Computed values

Within DFT-r2SCAN, a Hf6Zn7(10-11) slab in No. 166 (thickness t = 8.8 Å) is found to have a density of states N(E) averaged over approximately EF ± 0.2 eV of 0.939 states/eV per atom.
ScZr2Bi in Cmcm was studied in DFT-HSE06, where its density of states N(E) averaged over approximately EF ± 0.2 eV equals 0.747 states/eV per atom.
Within r²SCAN+D3(BJ)+SOC, V2MoAu in P4/mmm is found to have a density of states N(E) averaged over approximately EF ± 0.2 eV of 1.047 states/eV per atom and an average vF of 2.650 10⁵ m/s.
a TiFeCuAl(110) slab in No. 216 (thickness t = 16.6 Å) was studied in DFT-HSE06, where its density of states N(E) averaged over approximately EF ± 0.2 eV equals 0.570 states/eV per atom.
Within DFT-r2SCAN, the (110) surface of Zr2RuPd in P4/mmm (4.6 Å film) is found to have a density of states N(E) averaged over approximately EF ± 0.2 eV of 0.667 states/eV per atom.
Within PBEsol+SOC, a NpNi2Ge2(100) slab in No. 139 (thickness t = 8.0 Å) (remark: not the ground state) is found to have a density of states N(E) averaged over approximately EF ± 0.2 eV of 1.551 states/eV per atom, a largest local spin magnetic moment μ_spin of 3.572 μB and a maximum absolute site-resolved orbital moment m_orb of 4.025 μB.
a Ta2WC3(110) slab in No. 139 (thickness t = 8.8 Å) was studied in DFT-PBEsol, where its density of states N(E) averaged over approximately EF ± 0.2 eV equals 0.451 states/eV per atom.
Within WC, a (10-11)-oriented slab of Pt2PdIn4 (thickness t ≈ 7 Å (ordered-cell indices), Al substitution at the outermost In sites) (remark: doubtful) is found to have a density of states N(E) averaged over approximately EF ± 0.2 eV of 0.367 states/eV per atom.
A freestanding sheet of TiF in No. 166 (2 monolayers) was studied in r²SCAN+D3(BJ), where its density of states N(E) averaged over approximately EF ± 0.2 eV equals 0.326 states/eV per atom.
a Fe2Zr2CSi2(100) slab in No. 12 (thickness t = 4.0 Å) was studied in DFT (LDA), where its density of states N(E) averaged over approximately EF ± 0.2 eV equals 0.901 states/eV per atom.
A (100) film of PdAgF4 (about 11 Å thick ({110} on the underlying tetragonal axes), with Cl for the outermost F) was studied in DFT-r2SCAN, where its density of states N(E) averaged over approximately EF ± 0.2 eV equals 0.493 states/eV per atom.
a TiV2C2(010) slab in No. 71 (thickness t = 8.0 Å) was studied in DFT-HSE06, where its density of states N(E) averaged over approximately EF ± 0.2 eV equals 0.322 states/eV per atom.
TaNbW6 in No. 44 was studied in DFT-PBEsol, where its density of states N(E) averaged over approximately EF ± 0.2 eV equals 0.356 states/eV per atom.
The (11-20) surface of CoCu3Al6 in P3m1 (6.1 Å film) was studied in DFT-PBEsol, where its density of states N(E) averaged over approximately EF ± 0.2 eV equals 0.410 states/eV per atom.
The (100) surface of BaRh2GaAs in I4mm (6.3 Å film) was studied in DFT-r2SCAN, where its density of states N(E) averaged over approximately EF ± 0.2 eV equals 0.680 states/eV per atom.
Within v2-sregTM, BaZn2InSn in No. 129 is found to have a density of states N(E) averaged over approximately EF ± 0.2 eV of 0.344 states/eV per atom.